r²SCAN gives a Zn atom (bonded to 3 O; 3.08 Å from the defect) at an O vacancy (charge +2; the missing O was bonded to 3 In; nearest metals In at 2.4 Å, In at 2.6 Å, In at 2.9 Å, Zn at 3.1 Å and In at 4.0 Å) in low-density a-InGaZnO4 model with ρ = 4.75 g·cm⁻³ (remark: not checked against measurements; a learned potential made the glass; without the cell's charged background, about 0.2 eV higher per unit of positive charge; with the core hole its sign may differ) an initial-state chemical shift of the Zn 1s binding energy from its mean in the defect-free film of 0.91 eV and an initial-state Zn 1s core-level binding energy shift relative to the same atom in the defect-free structure of 0.34 eV.